crystal	space group	system	theory	remark	result	observed
PbFCl-type BaClF	-	+1% uniaxial strain along [110]	AM05	-	calculated band gap 5.43 eV	-
Al2SeS	R3m	-	PBE+D3(BJ)	-	bulk modulus B$_0$ 33 GPa	-
LiCaGaAs2	P3m1	-	PBE+D3	-	E$_f$ -0.84 eV/atom	-
LaNbO$_8$Si$_2$	I$\bar{4}$m2	-	MACE-MPA-0 (machine-learned potential)	without LO-TO splitting	highest optical phonon frequency at Γ 986 1/cm	-
N$_3$NbTaV	P3m1	-	PET-OMat-S (machine-learned potential)	-	arithmetic mean of the Voigt and Reuss shear moduli 212.6 GPa; VRH Young's modulus 521.9 GPa; second-order elastic constant C$_{11}$ 601.2 GPa; second-order elastic constant C$_{12}$ 165.3 GPa; second-order elastic constant C$_{13}$ 152.1 GPa; second-order elastic constant C$_{33}$ 743.1 GPa	-
HfSe$_8$Ti$_2$Zr	C222	-	r2SCAN meta-GGA	-	E$_f$ -1.24 eV/atom	-
Zr2VTiSe8	-	sheet	DFT (PBEsol)	doubtful	mean density of states in a window of roughly ±0.2 eV centred on E$_F$ 0.395 states/eV per atom	-
HfO$_8$Si$_2$Zr	I$\bar{4}$m2	-2% biaxial strain in the (110) plane	DFT (PBEsol)	-	relative change in the (110) interplanar spacing 2.393 %	-
wurtzite SeZn	P6$_3$mc	-	HSE06@PBE	-	calculated minimum direct band gap 2.421 eV	band gap 2.8 eV (wurtzite)
MoNI	P-6m2	at 1.5 GPa	rev-vdW-DF2	-	a-axis length 3.148 Å; c-axis length 11.27 Å; ρ$_{calc}$ 8.135 g/cm^3; ⟨d$_{NN}$⟩ 2.447 Å; mean bond length between the N site and its 3 nearest neighbours 2.129 Å	-
NbWS4	-	sheet, +0.8% biaxial strain in its plane	DFT (PBEsol)	-	softest optical mode frequency at q = 0 (negative if unstable) 132.2 1/cm	-
AsNa$_6$PSe$_8$	P$\bar{4}$	-0.75% biaxial strain in the (001) plane	MACE-MPA-0 (machine-learned potential)	doubtful	atomic volume 25.6 Å³ per atom	-